crystal, symmetry, method, remark, result, observed
MnIr₃, I4/mmm, r²SCAN, -, shear modulus 168 GPa; Young's modulus 421 GPa; Poisson ratio 0.26; density 18.8 g/cm³; hydrostatic bulk modulus 289 GPa; universal anisotropy index 0.41, -
CsZnF₃, P6₃/mmc, r²SCAN, -, r2SCAN gap without the coupling 5.70 eV, -
Zr₅CP₃, P6₃/mcm, r²SCAN, -, mean Bader basin volume (Zr) 13.8 Å³; mean Bader basin volume (C) 12.9 Å³; mean Bader basin volume (P) 21.8 Å³, -
C₁₈H₂₄CuN₁₂O₁₀V₂, P-1, r2SCAN+rVV10, -, energy above hull 336 meV/atom; cohesive energy 4.72 eV/atom; density 1.84 g/cm³, -
Rb₂AsO₃F, Pnma, r²SCAN, -, nearest neighbours (As–O) 1.66 Å; nearest neighbours (As–F) 1.81 Å; nearest neighbours (Rb–F) 2.79 Å; nearest neighbours (Rb–O) 2.82 Å, -
CsNCl, P2₁/c, r2SCAN+rVV10, -, electron density of states mass 18 m_e; effective density of conduction states at 300 K 2e+21 per cm³; distance to the next conduction band 0.00 eV; hole mass 2.4 m_e; hole density of states mass 12 m_e; effective density of valence states at 300 K 1.1e+21 per cm³, -
Sc3Ag2Zn3, P-62m, r²SCAN, -, volume 18.9 Å³/atom, -
Fe₅Co₆Al, Immm, r²SCAN, -, field gradient Vzz (Al) -0.17 ×10²¹ V/m²; field gradient's asymmetry (Al) 0.47; quadrupole coupling size (Al) 0.598 MHz; highest NQR line (Al) 0.172 MHz, -
Cs₃Rb₂TlCl₆, C2/m, r2SCAN+rVV10, -, shear modulus 7.2 GPa; Young's modulus 19.0 GPa; Poisson ratio 0.33; density 3.64 g/cm³; hydrostatic bulk modulus 18.2 GPa; universal anisotropy index 5.5, -
Rh₃Bi₁₄, Fddd, r2SCAN+rVV10, -, mean Bader basin volume (Rh) 19.9 Å³; mean Bader basin volume (Bi) 29.8 Å³, -
Mg₂RhIn, P6₃/mmc, r²SCAN, -, volume 19.2 Å³/atom, -
RbAmO₃, Pm-3m, r²SCAN, -, energy above hull 18 meV/atom; cohesive energy 4.71 eV/atom; density 8.02 g/cm³; formation energy with spin-orbit coupling -2.517 eV/atom, -
BaYAlTe4, P21/m, r2SCAN+rVV10 shifted to the HSE06 gap, -, refractive index at long wavelengths 2.71; electronic permittivity 7.37; refractive index at 589 nm 3.05; birefringence at long wavelengths 0.063; birefringence at 589 nm 0.111; onset of direct absorption at 1 per μm 2.36 eV, -
Co₂ZnGa, P4/mmm, r²SCAN, -, mean spins with what they induce (Co) 0.99 μB, -
Sc2MgIn5, Pbam, r²SCAN, -, elastic constant (C11) 125 GPa; elastic constant (C12) 37.6 GPa; elastic constant (C13) 38.4 GPa; elastic constant (C22) 120 GPa; elastic constant (C23) 41.4 GPa; elastic constant (C33) 116 GPa, -
La3Ir2Ga3, Cmcm, r²SCAN, -, colour CIELAB (L*) 77; colour CIELAB (a*) 0.00; colour CIELAB (b*) 0.00; colour CIELAB (C*) 0.00, -
Ni₂HfGe, P6₃/mmc, r²SCAN, "metallic, and in good metals electrons carry most of the heat", electronic thermal conductivity by Wiedemann Franz at 300 K 26 W/(m K); bulk over shear modulus 2.02; longitudinal sound speed 5.29 km/s; transverse sound speed 2.89 km/s; mean sound speed 3.22 km/s; Debye temperature 398 K; minimum lattice thermal conductivity 1.1 W/(m K), -
Ag₃Sn₄, C2/m, r²SCAN, -, width of hyperbolic range 0.00 eV; mean interband ε2 from 800 to 2500 nm 55, -
RbK3In2I6, C2/m, r2SCAN+rVV10, -, energy above hull 31 meV/atom; cohesive energy 2.74 eV/atom; density 3.80 g/cm³; formation energy with spin-orbit coupling -1.260 eV/atom, -
BaCl2·H2O, Pnma, r2SCAN shifted to the HSE06 gap, -, onset of direct absorption at 1 per μm 6.69 eV; computed onset above band gap 0.08 eV; onset of direct absorption at 10 per μm 7.32 eV; direct absorption at 589 nm 0.00 per μm; efficiency of an ideal solar cell 0.5 μm thick by direct absorption 0.0 %, -
CaW2O(PO4)2, Pnma, r2SCAN+U, -, field gradient Vzz (Ca) -1.32 ×10²¹ V/m²; field gradient's asymmetry (Ca) 0.65; quadrupole coupling size (Ca) 1.30 MHz; highest NQR line (Ca) 0.267 MHz, -
MgMnV₅O₁₂, P1, r2SCAN+U shifted to the HSE06 gap, -, refractive index at 589 nm (at 45° from a) 2.24; refractive index at 589 nm (at 47° from a) 2.66; refractive index at 589 nm (at 38° from b) 2.96, -
Sc3AsPO, P21/m, r²SCAN, -, elastic constant (C44) 44.0 GPa; elastic constant (C55) 44.6 GPa; elastic constant (C66) 75.2 GPa; elastic constant (C15) -0.3 GPa; elastic constant (C25) -5.0 GPa; elastic constant (C35) -3.1 GPa, -
K₃Mo₂Cl₉, P6₃/m, r2SCAN+U+rVV10, -, distance to the next valence band of its spin 0.00 eV, -
Mg₂Ni₂₁P₆, Fm-3m, r²SCAN, -, states at the Fermi level 0.44 per eV per atom, -
SrPdCuAl₅, Imm2, r²SCAN, -, mean interband ε2 from 800 to 2500 nm 28, -
C₄H₁₁Br₂N, Pnma, r2SCAN+rVV10, -, mean Bader basin volume (C) 9.0 Å³; mean Bader basin volume (H) 5.8 Å³; mean Bader basin volume (N) 7.2 Å³; mean Bader basin volume (Br) 37.9 Å³, -
Ba₂(O₂)F₂, C2/m, r²SCAN, -, elastic constant (C44) 28.0 GPa; elastic constant (C55) 36.9 GPa; elastic constant (C66) 30.7 GPa; elastic constant (C15) -5.7 GPa; elastic constant (C25) 3.9 GPa; elastic constant (C35) 3.5 GPa, -
Fe₂Co, P-3m1, r2SCAN+SOC, -, magnetic anisotropy constant 0.12 MJ/m³; magnetic anisotropy energy 0.0089 meV per magnetic atom; magnetic anisotropy field 0.13 T; magnetic hardness parameter 0.16; bound on the energy product 236 kJ/m³; spin magnetisation 2.45 T, "Fe2Co (phase not stated): saturation magnetisation = 2.43 T (298 K, saturation induction, approximate composition)"
Rb₄Fe₂O₅, C2/c, r2SCAN+U, -, "electrons per atom (filled shells, Rb 4p) 6.0; band centre from the valence band top (filled shells, Rb 4p) -10.34 eV; electrons per atom (filled shells, Fe 3d) 5.8; band centre from the valence band top (filled shells, Fe 3d) -4.66 eV; electrons per atom (filled shells, O 2p) 5.3; band centre from the valence band top (filled shells, O 2p) -1.77 eV", -
C12H13N7O3, P-1, r2SCAN+rVV10 shifted to the HSE06 gap, -, onset of direct absorption at 1 per μm 3.41 eV; computed onset above band gap 0.04 eV; onset of direct absorption at 10 per μm 4.56 eV; direct absorption at 589 nm 0.00 per μm; efficiency of an ideal solar cell 0.5 μm thick by direct absorption 1.2 %, -
LaV₃O₉, P2₁/m, HSE06, -, computed least direct gap 4.22 eV; computed band gap with spin-orbit coupling 4.20 eV, -